Formula & Space group & Case & Functional & Result & measured \\
\hline
CdMnTe$_{2}$ & No. 8 & (001) biaxial strain, ε$_{∥}$ = +1.5%, ε$_{⊥}$ = 0 & mBJ & largest spin moment on one atom 4.350 μB & - \\
PdRuOs$_{4}$ & No. 67 & - & r²SCAN & largest spin moment on one atom 0.952 μB & - \\
FeTaO4 & I41md & - & PBE+U & largest spin moment on one atom 4.300 μB & FeTaO4 (P42/mnm): ordered moment = 2.96 μB (for Fe, 77 K) \\
NiVAsO$_{6}$ & No. 9 & - & r2SCAN+rVV10 & largest spin moment on one atom 1.622 μB & - \\
Mg$_{2}$Co$_{3}$O$_{5}$ & No. 44 & - & r²SCAN & largest spin moment on one atom 2.727 μB & - \\
TlTiV2F10 & Fdd2 & - & r²SCAN & largest spin moment on one atom 2.060 μB & - \\
CrSBr & - & nanosheet & DFT-LDA & largest spin moment on one atom 2.797 μB & - \\
VOCl & - & sheet & r²SCAN & largest spin moment on one atom 1.859 μB & - \\
Sr$_{6}$Gd$_{2}$W$_{3}$O$_{18}$ & No. 166 & - & PBE+U & largest spin moment on one atom 6.830 μB & - \\
YRu$_{2}$VO$_{7}$ & No. 15 & - & r²SCAN & largest spin moment on one atom 1.880 μB & - \\
VSe & No. 63 & - & GGA-PBE & largest spin moment on one atom 2.029 μB & - \\
WMoZn$_{12}$ & No. 166 & (0001) in-plane biaxial strain of -1.5% & PW91 & largest spin moment on one atom 0.182 μB; energy relative to the unstrained cell 6.598 meV/atom; mean in-plane stress, positive in tension -3.889 GPa & - \\